Calculated properties

AuBr3 [P-1, No. 2], under 3 GPa; r2SCAN+D3(BJ); lowest optical phonon at the zone centre (negative if imaginary) 44.26 cm⁻¹
ordered Ge0.4375Si0.5625 [P3m1, No. 156]; PBEsol; lowest optical phonon at the zone centre (negative if imaginary) 39.40 cm⁻¹; mean lattice thermal conductivity at 300 K 53.30 W/(m K); lattice thermal conductivity along the c axis at 300 K 33.50 W/(m K); mean lattice thermal conductivity at 300 K with a single isotope of each element 61.20 W/(m K)
AlSrNaH6 [F-43m, No. 216], +1.5% shear, axes [001] and [110]; r2SCAN; lowest optical phonon at the zone centre (negative if imaginary) -67.53 cm⁻¹; mean electronic relative permittivity 3.568; long-wavelength refractive index (mean over directions) 1.889
AlCu8 [I4/mmm, No. 139]; r2SCAN; lowest optical phonon at the zone centre (negative if imaginary) 144.3 cm⁻¹
argutite (GeO2), +5.4% shear, axes [001] and [100]; rigid-ion Morse (force field); lowest optical phonon at the zone centre (negative if imaginary) 202.8 cm⁻¹
pyroxene-type GaBiO3; r2SCAN+D4; lowest optical phonon at the zone centre (negative if imaginary) 23.83 cm⁻¹; mean electronic relative permittivity 4.792; long-wavelength refractive index (mean over directions) 2.189
SnCuS3 [R-3, No. 148]; HSE06+D3(BJ); lowest optical phonon at the zone centre (negative if imaginary) 61.04 cm⁻¹
LiHfPtIn [F-43m]; PET-OMAD-S (machine-learned potential); lowest optical phonon at the zone centre (negative if imaginary) 132.5 cm⁻¹; mean lattice thermal conductivity at 300 K 7.216 W/(m K); mean lattice thermal conductivity at 300 K with a single isotope of each element 7.285 W/(m K)